First-principles data

Within r2SCAN+rVV10, the reaction Y-O-H* + AlMe3 → Y-O-AlMe2* + CH4 (next cycle's ligand exchange; following O-H* + YCp3 → O-Y(C5H5)2* + CpH and then O-Y(C5H5)2* + H2O → O-Y(C5H5)(OH)* + CpH and then O-Y(C5H5)(OH)* + H2O → O-Y(OH)2* + CpH; the grafted Y is bonded to three O and one OH of the surface) on SiO2(101) (α-cristobalite, 4.9 single silanols/nm²) (A_cell = 1.63 nm²) (remark: a surface group had already gained or lost an atom, unlike in the equation; the starting fragment isn't quite the equation's) is found to have a ZPVE correction to ΔE‡ referenced to the adsorbed reactants of -0.09 eV, a change in zero-point energy from the separated reactants to the transition state of 0.00 eV, a ZPE contribution to the adsorption energy of the intact reactant of 0.09 eV and a ZPE contribution to ΔE_rxn (separated products relative to separated reactants) of 0.10 eV. Within r2SCAN+rVV10, the reaction B(CH3)3(g) → B(CH3)2* + CH3* (dissociative adsorption) at the two atoms of one dimer (bare Si and bare Si) on otherwise Cl-terminated Si(001)-(2×1) (A_cell = 2.36 nm²) is found to have a ZPVE correction to ΔE‡ referenced to the adsorbed reactants of 0.02 eV, a change in zero-point energy from the separated reactants to the transition state of 0.02 eV, a ZPE contribution to the adsorption energy of the intact reactant of 0.00 eV and a zero-point correction to the energy of reaction, from isolated reactants to the product of 0.07 eV. Within r2SCAN+rVV10, the reaction SiCl4 → SiCl3* + Cl* (dissociative adsorption) on bare Ge(100), with buckled dimers (p(2×2)) (1.28 nm² cell) is found to have a zero-point vibrational contribution to the activation energy out of the adsorbed precursor state of -0.02 eV, a ΔE_ZPE of the TS with respect to the separated reactants of -0.01 eV, a change in zero-point energy on adsorption, before reaction of 0.01 eV and a ΔE_ZPE of the product state, referenced to the separated reactants of 0.01 eV. Within r2SCAN+rVV10, the reaction C3H7* → H* + C3H6(g) (β-hydride elimination; the group's β H atom goes to a surface Ge atom that is two bonds from its site) at the two atoms of one dimer (Ge-C3H7 and Ge-H) on Ge-capped Si(001)-(2×1) surface, otherwise clean (A_cell = 2.36 nm²) is found to have a ZPVE correction to the barrier of -0.18 eV.